Formula; System; Method; Remark; Zinc-67 quadrupolar coupling C_Q [MHz]; EFG tensor asymmetry
non-crystalline InGaZnO4 formed by cooling at 3 kelvin per picosecond; "Zn atom (bonded to 6 O; 3.46 Å from the defect) at an O vacancy (charge +2; the missing O was bonded to 2 In and 2 Ga; nearest metals Ga at 2.0 Å, Ga at 2.3 Å, In at 2.5 Å, In at 2.5 Å and Ga at 3.0 Å)"; DFT (r2SCAN); "such values missed their lab check; a learned potential made the glass"; 9.9; 0.36